Simulation summary

Within r2SCAN+rVV10, Mn substituting for Nb in L12 NbRu3 in Pm-3m (1 in 8) (remark: doubtful) is found to have a net spin moment of the cell of 1.692 μB.
Within MS-PBEl, a (001)-oriented surface of Sr2CaAu in Pnma, no. 62 (10.7 Å thin film) is found to have a density of states within about 0.2 eV of the Fermi level of 0.893 states/eV per atom.
A neutral Ag interstitial in Sr2AgCu3P4 in P-4m2 (30-atom cell, from the pure elements) was studied in vdW-DF2 (remark: doubtful: it includes the strain energy of another functional's geometry), where its formation energy equals 3.3 eV.
A neutral missing tantalum atom in ScTaAl4 in F-43m, no. 216 (24-atom host supercell) was studied in r2SCAN meta-GGA, where its mean outward shift of the defect site's first shell of neighbours equals 0.035 Å and its largest shift of a host atom equals 0.085 Å.